First-principles data

Q: What does r2SCAN+rVV10 give for cobalt manganese niobium oxide (CoMn2NbO6) (space group P1, #1) (remark: doubtful)?
A: The mean electron mass is 2.56 electron masses.

Task: estimate the DFT-r2SCAN result for Mg2TeSO8 (space group P-4m2, #115).
Answer: mean electron mass 1.03 electron masses

Q: What does DFT-PBEsol give for GaSc2N3 (space group Amm2) (on the lattice of GaAl2N3)?
A: The mean electron mass is 0.52 electron masses.

Task: estimate the rVV10 result for C7H4Cl2O (space group P21, #4) ((001)-plane biaxial strain: +3%) (remark: doubtful: the result may have an error that comes from the set-up or the analysis).
Answer: mean electron mass 3.96 electron masses

Q: What does DFT-HSE06 give for baddeleyite (ZrO2) (+3% shear deformation between [010] and [100]) (remark: doubtful: the k-points may have missed a band edge, or a crossing of bands)?
A: The mean electron mass is 1.68 electron masses.

Q: What does AM05 give for lithium magnesium iodide (Li2MgI4) (space group Cmmm, #65)?
A: The mean electron mass is 0.46 electron masses.

Task: estimate the rVV10 result for C12H16CdN2S8 (space group C2/m, #12) ((010)-plane biaxial strain: +0.8%).
Answer: mean electron mass 1.58 electron masses

Q: What does DFT-HSE06 give for NaZnAs (space group P63/mmc)?
A: The mean electron mass is 0.09 electron masses.

Q: What does optB88-vdW give for K6H4ClF (space group C2/m)?
A: The mean electron mass is 0.54 electron masses.

Task: estimate the DFT-r2SCAN result for Sr2Ca2Sb2Te (space group I4/mmm) (remark: doubtful).
Answer: mean electron mass 0.34 electron masses

Task: estimate the DFT-r2SCAN result for Mg3ZnHg2S4Se2 (space group P1, #1).
Answer: mean electron mass 0.21 electron masses

Q: What does DFT-PBEsol give for a nanosheet of ordered SnSe0.5Te0.5 (remark: doubtful)?
A: The mean electron mass is 0.09 electron masses.

Q: What does TASK give for ordered In0.5Al0.5S (space group I-42d, #122)?
A: The mean electron mass is 0.44 electron masses.

Task: estimate the DFT-PBEsol result for barium scandium copper sulfide (BaScCuS3) (space group Cmcm, #63).
Answer: mean electron mass 0.71 electron masses

Q: What does DFT-PBEsol give for Ag6AsPO8 (space group R3, #146) (-4.5% (10-10) biaxial strain, out-of-plane dimension fixed)?
A: The mean electron mass is 0.82 electron masses.

Task: estimate the LDA+SOC result for CsKCa2Bi2 intermetallic (space group P4mm, #99).
Answer: mean electron mass 0.16 electron masses

Q: What does HSEsol give for rubidium rhodium hydride (Rb3RhH6) (space group Fm-3m, #225)?
A: The mean electron mass is 0.52 electron masses.

Task: estimate the DFT-r2SCAN result for Sr4Ga6O12S (space group I-43m, #217) ((001)-plane biaxial strain: +0.75%).
Answer: mean electron mass 0.41 electron masses

Q: What does GLLB-SC give for CSe2 (space group P42/mnm) (at 3 GPa)?
A: The mean electron mass is 0.69 electron masses.

Q: What does DFT-HSE06 give for Cs2Cu2Cd2Se3S (space group Cm, #8)?
A: The mean electron mass is 0.28 electron masses.

Q: What does DFT (LDA) give for tetragonal SiS2 (under 1.5 GPa)?
A: The mean electron mass is 0.48 electron masses.

Q: What does DFT-r2SCAN give for Pb3GeS2SeTe (space group I4mm, #107)?
A: The mean electron mass is 1.08 electron masses.

Task: estimate the DFT-PBEsol result for In3P2As (space group P-4m2) (P-4m2 order with 44% unlike pairs) (remark: doubtful: the gap is so narrow that the bands may be inverted).
Answer: mean electron mass 0.02 electron masses

Q: What does EV93 give for C6H12N2PdS4 (space group P-1, #2) (under 3 GPa) (remark: doubtful)?
A: The mean electron mass is 1.49 electron masses.